{"formula": "rock-salt ScBi", "sg": "Fm-3m", "xc": "PET-OMAD-S (machine-learned potential)", "formation energy from the elements [eV atom⁻¹]": -0.74}
{"formula": "GeHfO8Sn2", "sg": "Immm", "xc": "TPSS", "remark": "doubtful: it includes the strain energy of another functional's geometry", "formation energy from the elements [eV atom⁻¹]": -2.17}
{"formula": "InN6Sc3Y2", "sg": "Cm", "xc": "LAK", "remark": "doubtful: it includes the strain energy of another functional's geometry", "formation energy from the elements [eV atom⁻¹]": -1.60}
{"formula": "Ge5Si7", "sg": "Cm", "xc": "PET-OMat-S (machine-learned potential)", "formation energy from the elements [eV atom⁻¹]": 0.02}
{"formula": "BeAl2O4 (beryllium aluminum oxide)", "sg": "P21/m", "measured": "BeAl2O4 (Pnma): formation enthalpy -2301 kJ/mol, or -3.4066 eV/atom (298 K)", "xc": "MACE-MPA-0 (machine-learned potential)", "formation energy from the elements [eV atom⁻¹]": -3.07}
{"formula": "BaGe2Zr", "sg": "Pmn21", "xc": "MACE-MPA-0 (machine-learned potential)", "formation energy from the elements [eV atom⁻¹]": -0.51}
{"formula": "HfSiTe4", "sg": "Cmc21", "xc": "AM05", "remark": "doubtful: it includes the strain energy of another functional's geometry", "formation energy from the elements [eV atom⁻¹]": -0.43}
{"formula": "Ca5Nb2O8Sr", "sg": "I4/mmm", "xc": "DFT-r2SCAN", "formation energy from the elements [eV atom⁻¹]": -2.61}
{"formula": "As4Br3ClS2Se2", "sg": "Pm", "xc": "PBE+D3(BJ)", "formation energy from the elements [eV atom⁻¹]": -0.42}
{"formula": "AgCuSn", "sg": "I4/mmm", "xc": "SevenNet-0 (machine-learned potential)", "formation energy from the elements [eV atom⁻¹]": 0.00}
{"formula": "CaINiP", "sg": "R3m", "xc": "DFT (LDA)", "formation energy from the elements [eV atom⁻¹]": -0.85}
{"formula": "Cs4LiAgV2O8", "sg": "Cm", "xc": "r²SCAN+rVV10", "remark": "doubtful: it includes the strain energy of another functional's geometry", "formation energy from the elements [eV atom⁻¹]": -2.28}
{"formula": "Cs3CuO", "sg": "P63/mmc", "xc": "DFT-r2SCAN", "remark": "doubtful: it includes the strain energy of another functional's geometry", "formation energy from the elements [eV atom⁻¹]": -0.51}
{"formula": "AuCuSn8", "sg": "C222", "xc": "RPBE", "formation energy from the elements [eV atom⁻¹]": 0.04}
{"formula": "Br6Cs2GeSn", "sg": "P4/mmm", "xc": "DFT-PBEsol", "formation energy from the elements [eV atom⁻¹]": -1.30}
{"formula": "Ge2SeS", "case": "sheet", "xc": "DFT (LDA)", "formation energy from the elements [eV atom⁻¹]": -0.17}